| compound | symmetry | system | functional | remark | result |
|---|---|---|---|---|---|
| MgZn2P2 | P-3m1 | (11-20) surface, 7.8 Å film | HSE06 | - | ionisation energy 5.0 eV |
| VCo2Ni | R-3m | (0001) surface, 17.9 Å film | PBEsol | doubtful | surface energy per unit area 3.2 J/m^2 |
| tetragonal rubidium hexachlorotellurate | I4/m | - | r2SCAN | doubtful | directionally averaged hole effective mass (harmonic mean) 2.021 mₑ |
| tetragonal HfZr4Zn5(110) slab | P4/mmm | 9.3 Å film | SOGGA | - | work function φ 4.1 eV |
| hexagonal Mg2IrAl3(10-10) slab | P6_3/mmc | 13.6 Å film | MS-PBEl | - | work function φ 3.7 eV |
| monoclinic Hf4ZrSe10 | C2/m | two-dimensional (2D) nanosheet, 1 layer | r²SCAN+D3(BJ) | - | ionisation energy 5.9 eV |
| monoclinic ScHfTe4 | P2/m | Nb atom occupying a Hf lattice site (NbHf), 1 in 4 | HSE06+D3(BJ) | - | ΔE_sub 1.3 eV |
| monoclinic Ti4Mo3 | C2/m | - | r²SCAN+SOC | - | average DOS within approximately ±0.2 eV of the Fermi level 1.223 states/eV per atom |